First-principles data

formula	symmetry	system	method	remark	nearest-neighbour distance dNN of Ag (neighbour: S), charge -1 [Å]	off-center distance of the Ag dopant, charge state -1 [Å]
ordered GeSe0.75S0.25	P-1	Ag(Ge) defect, chemically ordered alloy, 2i lattice site, coordination shell of 1 S and 2 Se with mean radius 2.53 Å	HSE06	this charge state isn't settled	2.50	0.35